DFT results

[Boltzmann equation in PET-MAD, on a structure that the potential relaxed and DFT didn't] rubidium lanthanum fluoride (RbLaF4) in No. 11, temperature: 300: average lattice thermal conductivity at 300 K from the Boltzmann transport equation with a machine-learned potential = 1.67 W/(m K), highest principal lattice thermal conductivity at 300 K from the Peierls–Boltzmann equation with a machine-learned force field = 2.13 W/(m K), lattice contribution to the thermal conductivity at 300 K, minimized over direction (Boltzmann equation, ML interatomic potential) = 1.15 W/(m K), anisotropy factor κ_lat(max)/κ_lat(min) at T = 300 K from the BTE with MLIP force constants = 1.86, directionally averaged lattice thermal conductivity κL of the isotopically pure crystal at 300 K from the phonon BTE with an ML potential = 1.68 W/(m K), mean relative phonon linewidth at 300 K (BTE, machine-learning potential) = 4.9 %
[Boltzmann equation in PET-MAD, on a structure that the potential relaxed and DFT didn't] BaBr2 in Fm-3m, temperature: 300: average lattice thermal conductivity at 300 K from the Boltzmann transport equation with a machine-learned potential = 1.90 W/(m K), highest principal lattice thermal conductivity at 300 K from the Peierls–Boltzmann equation with a machine-learned force field = 1.90 W/(m K), lattice contribution to the thermal conductivity at 300 K, minimized over direction (Boltzmann equation, ML interatomic potential) = 1.90 W/(m K), anisotropy factor κ_lat(max)/κ_lat(min) at T = 300 K from the BTE with MLIP force constants = 1.00, directionally averaged lattice thermal conductivity κL of the isotopically pure crystal at 300 K from the phonon BTE with an ML potential = 1.91 W/(m K), mean relative phonon linewidth at 300 K (BTE, machine-learning potential) = 3.6 %
[Boltzmann equation in PET-MAD (on a structure that the potential relaxed and DFT didn't)] CaZn2N2 in P-3m1, temperature: 300, grain: 50: average lattice thermal conductivity at 300 K from the Boltzmann transport equation with a machine-learned potential = 9.70 W/(m K), highest principal lattice thermal conductivity at 300 K from the Peierls–Boltzmann equation with a machine-learned force field = 10.40 W/(m K), lattice contribution to the thermal conductivity at 300 K, minimized over direction (Boltzmann equation, ML interatomic potential) = 8.40 W/(m K), anisotropy factor κ_lat(max)/κ_lat(min) at T = 300 K from the BTE with MLIP force constants = 1.24, directionally averaged lattice thermal conductivity κL of the isotopically pure crystal at 300 K from the phonon BTE with an ML potential = 10.00 W/(m K), mean relative phonon linewidth at 300 K (BTE, machine-learning potential) = 2.6 %
[Boltzmann equation in PET-MAD, on a structure that the potential relaxed and DFT didn't] barium zinc sulfide (BaZn7S8) in No. 119, temperature: 300: average lattice thermal conductivity at 300 K from the Boltzmann transport equation with a machine-learned potential = 6.42 W/(m K), directionally averaged lattice thermal conductivity κL of the isotopically pure crystal at 300 K from the phonon BTE with an ML potential = 6.67 W/(m K), mean relative phonon linewidth at 300 K (BTE, machine-learning potential) = 1.9 %, relative coherence contribution to the lattice thermal conductivity at 300 K (BTE, machine-learned potential) = 4 %, relative contribution of four-phonon processes to the scattering of heat-carrying modes at 300 K, from the Boltzmann transport equation with a machine-learned potential = 9 %, mean free path above which phonons carry half of the heat at 300 K (Boltzmann transport, machine-learned potential) = 56.5 nm
[Boltzmann equation in PET-MAD (on a structure that the potential relaxed and DFT didn't)] bismuth tin telluride (Bi2SnTe4) in No. 166, temperature: 300: average lattice thermal conductivity at 300 K from the Boltzmann transport equation with a machine-learned potential = 1.10 W/(m K), highest principal lattice thermal conductivity at 300 K from the Peierls–Boltzmann equation with a machine-learned force field = 1.50 W/(m K), lattice contribution to the thermal conductivity at 300 K, minimized over direction (Boltzmann equation, ML interatomic potential) = 0.50 W/(m K), anisotropy factor κ_lat(max)/κ_lat(min) at T = 300 K from the BTE with MLIP force constants = 3.20, directionally averaged lattice thermal conductivity κL of the isotopically pure crystal at 300 K from the phonon BTE with an ML potential = 1.10 W/(m K), mean relative phonon linewidth at 300 K (BTE, machine-learning potential) = 3.5 %
[Boltzmann equation in PET-MAD, on a structure that the potential relaxed and DFT didn't] sodium palladium oxide (Na2Pd2O3) in No. 44, temperature: 300: average lattice thermal conductivity at 300 K from the Boltzmann transport equation with a machine-learned potential = 8.60 W/(m K), highest principal lattice thermal conductivity at 300 K from the Peierls–Boltzmann equation with a machine-learned force field = 20.81 W/(m K), lattice contribution to the thermal conductivity at 300 K, minimized over direction (Boltzmann equation, ML interatomic potential) = 2.44 W/(m K), anisotropy factor κ_lat(max)/κ_lat(min) at T = 300 K from the BTE with MLIP force constants = 8.52, directionally averaged lattice thermal conductivity κL of the isotopically pure crystal at 300 K from the phonon BTE with an ML potential = 8.73 W/(m K), mean relative phonon linewidth at 300 K (BTE, machine-learning potential) = 2.1 %
[Boltzmann equation in PET-MAD, on a structure that the potential relaxed and DFT didn't] Sr-Pb compound Sr2Pb in No. 62, temperature: 300: average lattice thermal conductivity at 300 K from the Boltzmann transport equation with a machine-learned potential = 0.94 W/(m K), highest principal lattice thermal conductivity at 300 K from the Peierls–Boltzmann equation with a machine-learned force field = 1.03 W/(m K), lattice contribution to the thermal conductivity at 300 K, minimized over direction (Boltzmann equation, ML interatomic potential) = 0.86 W/(m K), anisotropy factor κ_lat(max)/κ_lat(min) at T = 300 K from the BTE with MLIP force constants = 1.20, directionally averaged lattice thermal conductivity κL of the isotopically pure crystal at 300 K from the phonon BTE with an ML potential = 0.94 W/(m K), mean relative phonon linewidth at 300 K (BTE, machine-learning potential) = 2.1 %
[Boltzmann equation in PET-OMat, on a structure that the potential relaxed and DFT didn't] CeN2TeTh in No. 129, temperature: 300: average lattice thermal conductivity at 300 K from the Boltzmann transport equation with a machine-learned potential = 8.09 W/(m K), highest principal lattice thermal conductivity at 300 K from the Peierls–Boltzmann equation with a machine-learned force field = 11.41 W/(m K), lattice contribution to the thermal conductivity at 300 K, minimized over direction (Boltzmann equation, ML interatomic potential) = 1.45 W/(m K), anisotropy factor κ_lat(max)/κ_lat(min) at T = 300 K from the BTE with MLIP force constants = 7.89, directionally averaged lattice thermal conductivity κL of the isotopically pure crystal at 300 K from the phonon BTE with an ML potential = 8.24 W/(m K), mean relative phonon linewidth at 300 K (BTE, machine-learning potential) = 1.3 %